monoclinic Rb2PaPu2S6 in C2/m / r2SCAN+rVV10 / total magnetic moment per atom 0.00 Bohr magnetons per atom
orthorhombic Y3CrSe6 in Pnnm / r2SCAN / total magnetic moment per atom 0.30 Bohr magnetons per atom